Calculated properties

Compound; System; Functional; Mean travel of the anions relative to the cations [Å]; Effective charge of an anion over its travel [e]
Zn-Ge co-doped wurtzite GaN with 8.33% Zn and 8.33% Ge on the cation sites; zero stress, single Ga40Zn4Ge4N48 SQS, homogeneous polarization switching via the nonpolar h-BN-like phase; r2SCAN+rVV10; 1.277; -2.98